* Ca6PtGa2 (P-62m), (10-10) surface: r2SCAN meta-GGA surface energy 0.6 J/m²